First-principles data

According to G0W0@r2SCAN, hexagonal N3 Sc4 Si1 (No. 194) has a G0W0 electron lifetime at 2 eV of 6.3 fs, a G0W0 electron inelastic scattering length at 2 eV of 1.9 nm, a G0W0 electron inelastic scattering length at 5 eV of 0.4 nm, a quasihole lifetime at 2 eV from one-shot GW of 15.5 fs and an inelastic mean free path (IMFP) of 2 eV holes from G₀W₀ of 3.5 nm.
At the G0W0@r2SCAN level, L12 NbRu3 (Pm-3m) shows a G0W0 electron lifetime at 2 eV of 9.4 fs, a G0W0 electron inelastic scattering length at 2 eV of 3.38 nm, a G0W0 electron inelastic scattering length at 5 eV of 1.4 nm, a quasihole lifetime at 2 eV from one-shot GW of 4.0 fs and an inelastic mean free path (IMFP) of 2 eV holes from G₀W₀ of 1.8 nm.
At the G0W0@r2SCAN level, orthorhombic Ga1 Ta1 (No. 63) shows a G0W0 electron lifetime at 2 eV of 12.7 fs, a G0W0 electron inelastic scattering length at 2 eV of 5.5 nm, a G0W0 electron inelastic scattering length at 5 eV of 1.3 nm, a quasihole lifetime at 2 eV from one-shot GW of 13.2 fs and an inelastic mean free path (IMFP) of 2 eV holes from G₀W₀ of 4.4 nm.
According to G0W0@r2SCAN, rhombohedral Ge1 Li2 Pt3 (No. 166) has a G0W0 electron lifetime at 2 eV of 7.9 fs, a G0W0 electron inelastic scattering length at 2 eV of 6.5 nm, a G0W0 electron inelastic scattering length at 5 eV of 2.1 nm, a quasihole lifetime at 2 eV from one-shot GW of 7.1 fs and an inelastic mean free path (IMFP) of 2 eV holes from G₀W₀ of 2.3 nm.
At the G0W0@r2SCAN level, Nb4Ru (C2/m) shows a G0W0 electron lifetime at 2 eV of 8.3 fs, a G0W0 electron inelastic scattering length at 2 eV of 3.19 nm, a G0W0 electron inelastic scattering length at 5 eV of 0.8 nm, a quasihole lifetime at 2 eV from one-shot GW of 5.4 fs and an inelastic mean free path (IMFP) of 2 eV holes from G₀W₀ of 1.5 nm.
According to G0W0@r2SCAN, orthorhombic Hf3 N4 Y1 (No. 65) (start: r²SCAN) has a G0W0 electron lifetime at 2 eV of 6.8 fs, a G0W0 electron inelastic scattering length at 2 eV of 5.5 nm, a quasihole lifetime at 2 eV from one-shot GW of 6.1 fs, an inelastic mean free path (IMFP) of 2 eV holes from G₀W₀ of 5.4 nm and a G0W0 electron inelastic scattering length at 5 eV of 1.2 nm.
At the G0W0@r2SCAN level, Heusler LiAg2Sn shows a G0W0 electron lifetime at 2 eV of 29.7 fs, a G0W0 electron inelastic scattering length at 2 eV of 24.3 nm, a G0W0 electron inelastic scattering length at 5 eV of 4.05 nm, a quasihole lifetime at 2 eV from one-shot GW of 8.7 fs and an inelastic mean free path (IMFP) of 2 eV holes from G₀W₀ of 8.0 nm.
According to G0W0@r2SCAN, rhombohedral Hf1 S2 Zr1 (No. 166) has a G0W0 electron lifetime at 2 eV of 4.0 fs, a G0W0 electron inelastic scattering length at 2 eV of 2.2 nm, a G0W0 electron inelastic scattering length at 5 eV of 1.0 nm, a quasihole lifetime at 2 eV from one-shot GW of 4.8 fs and an inelastic mean free path (IMFP) of 2 eV holes from G₀W₀ of 4.3 nm.
At the G0W0@r2SCAN level, orthorhombic Co2 Si3 (No. 54) shows a G0W0 electron lifetime at 2 eV of 7.8 fs, a G0W0 electron inelastic scattering length at 2 eV of 3.1 nm, a G0W0 electron inelastic scattering length at 5 eV of 1.55 nm, a quasihole lifetime at 2 eV from one-shot GW of 5.8 fs and an inelastic mean free path (IMFP) of 2 eV holes from G₀W₀ of 0.5 nm.
According to G0W0@r2SCAN, cubic Hf1 O1 Zr3 (No. 221) has a G0W0 electron lifetime at 2 eV of 4.1 fs, a G0W0 electron inelastic scattering length at 2 eV of 2.0 nm, a G0W0 electron inelastic scattering length at 5 eV of 0.5 nm, a quasihole lifetime at 2 eV from one-shot GW of 3.1 fs and an inelastic mean free path (IMFP) of 2 eV holes from G₀W₀ of 1.1 nm.
According to G0W0@r2SCAN, orthorhombic P3 Ti5 (No. 62) has a G0W0 electron lifetime at 2 eV of 4.2 fs, a G0W0 electron inelastic scattering length at 2 eV of 0.5 nm, a G0W0 electron inelastic scattering length at 5 eV of 0.2 nm, a quasihole lifetime at 2 eV from one-shot GW of 3.7 fs and an inelastic mean free path (IMFP) of 2 eV holes from G₀W₀ of 0.5 nm.
According to G0W0@r2SCAN, Rh4GaGe3 (R3) has a G0W0 electron lifetime at 2 eV of 7.6 fs, a G0W0 electron inelastic scattering length at 2 eV of 2.5 nm, a G0W0 electron inelastic scattering length at 5 eV of 1.5 nm, a quasihole lifetime at 2 eV from one-shot GW of 4.1 fs and an inelastic mean free path (IMFP) of 2 eV holes from G₀W₀ of 0.7 nm.
At the G0W0@r2SCAN level, rhombohedral C4 Hf1 Ta3 (No. 166) shows a G0W0 electron lifetime at 2 eV of 10.7 fs, a G0W0 electron inelastic scattering length at 2 eV of 7.5 nm, a G0W0 electron inelastic scattering length at 5 eV of 1.63 nm, a quasihole lifetime at 2 eV from one-shot GW of 16.5 fs and an inelastic mean free path (IMFP) of 2 eV holes from G₀W₀ of 11.4 nm.
At the G0W0@r2SCAN level, monoclinic As1 Ba1 Sb1 (No. 11) shows a G0W0 electron lifetime at 2 eV of 7.1 fs, a G0W0 electron inelastic scattering length at 2 eV of 5.1 nm, a G0W0 electron inelastic scattering length at 5 eV of 1.3 nm, a quasihole lifetime at 2 eV from one-shot GW of 2.8 fs and an inelastic mean free path (IMFP) of 2 eV holes from G₀W₀ of 1.3 nm.
According to G0W0@r2SCAN, VMo3 (Fm-3m) has a G0W0 electron lifetime at 2 eV of 12.4 fs, a G0W0 electron inelastic scattering length at 2 eV of 5.3 nm, a G0W0 electron inelastic scattering length at 5 eV of 1.4 nm, a quasihole lifetime at 2 eV from one-shot GW of 8.6 fs and an inelastic mean free path (IMFP) of 2 eV holes from G₀W₀ of 3.3 nm.
According to G0W0@r2SCAN, monoclinic Cu3 Pd4 (No. 12) (start: r²SCAN) has a G0W0 electron lifetime at 2 eV of 9.2 fs, a G0W0 electron inelastic scattering length at 2 eV of 11.0 nm, a quasihole lifetime at 2 eV from one-shot GW of 2.1 fs, an inelastic mean free path (IMFP) of 2 eV holes from G₀W₀ of 0.4 nm and a G0W0 electron inelastic scattering length at 5 eV of 2.9 nm.